Computed values

1. BaNbAsO6 in P312: r2SCAN shear modulus 41.9 GPa, Young's modulus 111 GPa, Poisson ratio 0.32, density 5.03 g/cm³, hydrostatic bulk modulus 95.4 GPa, universal anisotropy index 1.6
2. CaMnRhP2 in I-4m2: r2SCAN shear modulus 66.1 GPa, Young's modulus 164 GPa, Poisson ratio 0.24, density 5.44 g/cm³, hydrostatic bulk modulus 107 GPa, universal anisotropy index 0.10
3. tetragonal CaZn₂In₂ in I4/mmm, tetragonal: r2SCAN shear modulus 28.0 GPa, Young's modulus 72.0 GPa, Poisson ratio 0.29, density 5.97 g/cm³, hydrostatic bulk modulus 55.5 GPa, universal anisotropy index 0.25
4. triclinic SrV₃(BO₃)₄ in P1, triclinic: r2SCAN+U shear modulus 66.7 GPa, Young's modulus 176 GPa, Poisson ratio 0.32, density 3.90 g/cm³, hydrostatic bulk modulus 151 GPa, universal anisotropy index 1.5
5. orthorhombic BaPd₃Al₅ in Cmcm, orthorhombic: r2SCAN shear modulus 38.9 GPa, Young's modulus 102 GPa, Poisson ratio 0.31, density 5.62 g/cm³, hydrostatic bulk modulus 91.4 GPa, universal anisotropy index 0.39
6. Fe3Rh5 in Cmmm: r2SCAN shear modulus 82.1 GPa, Young's modulus 219 GPa, Poisson ratio 0.33, density 10.5 g/cm³, hydrostatic bulk modulus 220 GPa, universal anisotropy index 2.0
7. Hf2AuSi2 in P4/mbm: r2SCAN shear modulus 76.1 GPa, Young's modulus 197 GPa, Poisson ratio 0.29, density 12 g/cm³, hydrostatic bulk modulus 159 GPa, universal anisotropy index 1.1
8. monoclinic Ca₂Cu₂Au in C2/m, monoclinic: r2SCAN shear modulus 23.0 GPa, Young's modulus 60.6 GPa, Poisson ratio 0.32, density 6.20 g/cm³, hydrostatic bulk modulus 54.2 GPa, universal anisotropy index 0.23